Calculated properties

Task: estimate the r2SCAN meta-GGA result for As3CV5 (P6_3/mcm).
Answer: closest V–C contact distance 2.06 Å and closest V–As contact distance 2.49 Å